Compound	Symmetry	Case	Method	Remark	Result
In2O3	R-3	+5.4% shear strain between [0001] and [11-20]	PBEsol	-	E_strain 5.853 meV per atom; τ 2.598 GPa
CoNi3Si8	Pm-3m	-0.5% biaxial strain in the (001) plane	PBE	-	E_strain 0.497 meV per atom; average in-plane stress (σxx + σyy)/2 (tensile > 0) -1.073 GPa
Ti3Zn	Pmm2	+0.75% biaxial strain in the (001) plane	PET-OMat-S (machine-learned potential)	-	E_strain 0.846 meV per atom; average in-plane stress (σxx + σyy)/2 (tensile > 0) 1.091 GPa
orthorhombic TaWC2	Pmm2	(001)-plane biaxial strain: -1%	PET-OMAD-S (machine-learned potential)	-	E_strain 4.612 meV per atom; average in-plane stress (σxx + σyy)/2 (tensile > 0) -6.902 GPa
monoclinic ZnCdBi4O12	Pm	(100)-plane biaxial strain: +1.6%	PBE	-	E_strain 2.970 meV per atom; average in-plane stress (σxx + σyy)/2 (tensile > 0) 2.273 GPa
wurtzite zinc telluride	P6_3mc	ε_[0001] = -2%, uniaxial	PET-OMat-S+D3(BJ) (machine-learned potential)	-	E_strain 3.265 meV per atom; σ (uniaxial, tension positive) -1.867 GPa
monoclinic CoPdNi2Si8	Cm	+1.6% biaxial (001) strain at constant perpendicular cell length	MACE-MPA-0 (machine-learned potential)	-	E_strain 6.962 meV per atom; average in-plane stress (σxx + σyy)/2 (tensile > 0) 4.765 GPa
tetragonal ThTc2Si2	I4/mmm	(001)-plane biaxial strain: +1.6%	r²SCAN+SOC	doubtful	E_strain 3.601 meV per atom
rhombohedral Y2ScAlN4	R-3m	(10-10)-plane biaxial strain: +1%	HSE06	doubtful: it includes the strain energy of another functional's geometry	E_strain 6.168 meV per atom
trigonal InAl7N8	P3m1	(10-10)-plane biaxial strain: -1%	MACE-MPA-0+D3(BJ) (machine-learned potential)	-	E_strain 2.341 meV per atom; average in-plane stress (σxx + σyy)/2 (tensile > 0) -3.489 GPa
orthorhombic TaTiRu2Co2	Imm2	(010)-plane biaxial strain: -1.5%	SevenNet-l3i5 (machine-learned potential)	-	E_strain 5.174 meV per atom; average in-plane stress (σxx + σyy)/2 (tensile > 0) -4.035 GPa
trigonal tin nitride	P31c	ε_[1-100] = -1.2%, uniaxial	PBEsol	-	E_strain 0.901 meV per atom; σ (uniaxial, tension positive) -1.372 GPa
hexagonal LuLaRu6Si4	P6/mmm	(0001)-plane biaxial strain: -3%	PBEsol	doubtful	E_strain 30.88 meV per atom
GeTaVS6	-	2D slab, uniaxially strained in-plane by +1.5%, normal to a shortest lattice vector	LDA	-	E_strain 1.695 meV per atom; uniaxial stress (tension positive) 1.075 N/m
orthorhombic WMo2Si6	C222	ε_[010] = -1.5%, uniaxial	PET-OMAD-S (machine-learned potential)	-	E_strain 3.185 meV per atom; σ (uniaxial, tension positive) -5.357 GPa
orthorhombic SnGeO4	Cmmm	ε_[010] = +1.2%, uniaxial	rigid-ion Morse (force field)	-	E_strain 2.135 meV per atom; σ (uniaxial, tension positive) 5.282 GPa